Compound  Symmetry  Case  Theory  Remark  Result
CaPtGa  Pnma  r2SCAN structure, axes b < a < c  DFT-r2SCAN  -  ballistic conductance per area (across the (111) plane) 0.574 ×10¹⁵ S/m²
hydroxylated bixbyite In2O3(111) with 3.4 bridging OH/nm²  -  reaction OH* + CF3COOH → O2CCF3* + H2O (surface group's replacement), 1.78 nm² surface cell  r2SCAN+rVV10  not checked against measurements  reaction energy (from the separated reactants to the separated products, at the best site found) -1.20 eV
aqueous [RuF(H2O)5]³⁺  -  octahedral, triplet  ωB97M-V/SMD//B3LYP-D4 with no outer waters  -  Wiberg bond order from Ru to F 0.79; lowest Wiberg bond order from Ru to water 0.41; highest Wiberg bond order from Ru to water 0.46
bare W(110)  -  reaction HfCpCl3 → C5H4Cl3Hf* + H* (by C-H scission; HfCpCl3 = trichloro(cyclopentadienyl)hafnium) at a full inhibitor layer of aniline (bound by aniline → C6H6N* + ½ H2; 2.0 per nm²), 1.48 nm² cell  r2SCAN+rVV10  -  Bader charge of the reacting W atom at the transition state 0.24 e; Bader charge of the reacting C atom at the transition state -0.46 e; Bader charge of the reacting H atom at the transition state -0.10 e